Computed values

[r2SCAN+U] K3 Np1 O6 Sr2 [No. 12]: VBM offset between the two spin channels = 1.59 eV, conduction band edge splitting ΔEc between spin channels = 0.58 eV
[r2SCAN+U] Cu1 O7 P2 Pd1 [No. 15]: VBM offset between the two spin channels = 0.02 eV, conduction band edge splitting ΔEc between spin channels = 0.56 eV
[r2SCAN] Cs2KEuF6 [Fm-3m]: VBM offset between the two spin channels = 2.09 eV, conduction band edge splitting ΔEc between spin channels = 3.73 eV
[r2SCAN+U] Ba1 F6 Mo1 Rb1 [No. 163]: VBM offset between the two spin channels = 3.02 eV, conduction band edge splitting ΔEc between spin channels = 0.09 eV